Computed values

At the r2SCAN+rVV10 level, MoCl5 on a fluorinated rutile SnO2(110) slab with 4.7 terminal and 4.7 bridging F per square nanometre (undissociated, 0.78 molecules/nm²) (remark: the gap nearly closes, so it's sensitive to the cell and method) shows a shortest adsorbate–surface Mo–F distance of 2.19 Å and a largest Δd(Mo-Cl) on adsorption of 0.045 Å.